Crystal, Space group, Functional, Real permittivity ε′ at 633 nm, Imaginary part of the relative permittivity at 633 nm
CCr₂V, Cmcm, r²SCAN, 2.7, 30
Ge₇La₃Pd₂, P2/m, r²SCAN, -3.6, 24
FeLaNSi, P4/nmm, r²SCAN, 7.6, 10
Hf₃Mg₅, P4/mmm, r²SCAN, -24, 19